## Sc4ZnC2Sb [P-6m2]
r²SCAN results
reflectance (450 nm): 46 %
reflectance (550 nm): 49 %
reflectance (633 nm): 49 %
reflectance (650 nm): 49 %

## Mo2MnSnN [P4/mmm]
r²SCAN results
reflectance (450 nm): 51 %
reflectance (550 nm): 58 %
reflectance (633 nm): 58 %
reflectance (650 nm): 59 %

## Hf3CBi [Cmcm]
r²SCAN results
reflectance (450 nm): 40 %
reflectance (550 nm): 44 %
reflectance (633 nm): 49 %
reflectance (650 nm): 49 %

## Ca3Ag3SiP2 [P-62m]
r²SCAN results
reflectance (450 nm): 48 %
reflectance (550 nm): 41 %
reflectance (633 nm): 34 %
reflectance (650 nm): 32 %

## YPt2Cu [P4/mmm]
r²SCAN results
reflectance (450 nm): 60 %
reflectance (550 nm): 57 %
reflectance (633 nm): 60 %
reflectance (650 nm): 61 %

## CuAuZn2 [I-4m2]
r²SCAN results
reflectance (450 nm): 63 %
reflectance (550 nm): 71 %
reflectance (633 nm): 74 %
reflectance (650 nm): 73 %

## Ti2MoC2 [C2/m]
r²SCAN results
reflectance (450 nm): 44 %
reflectance (550 nm): 46 %
reflectance (633 nm): 52 %
reflectance (650 nm): 52 %

## YZr2 [Cmcm]
r²SCAN results
reflectance (450 nm): 59 %
reflectance (550 nm): 61 %
reflectance (633 nm): 60 %
reflectance (650 nm): 60 %

## Ti2NiB2 [Cmmm]
r²SCAN results
reflectance (450 nm): 50 %
reflectance (550 nm): 50 %
reflectance (633 nm): 47 %
reflectance (650 nm): 46 %

## BaMo6Te6 [P-6]
r2SCAN+rVV10 results
reflectance (450 nm): 46 %
reflectance (550 nm): 42 %
reflectance (633 nm): 40 %
reflectance (650 nm): 40 %

## BaPdPtIn2 [P4/nmm]
r²SCAN results
reflectance (450 nm): 43 %
reflectance (550 nm): 62 %
reflectance (633 nm): 64 %
reflectance (650 nm): 64 %

## LaCo2As2 [I4/mmm]
r²SCAN results
reflectance (450 nm): 43 %
reflectance (550 nm): 42 %
reflectance (633 nm): 44 %
reflectance (650 nm): 45 %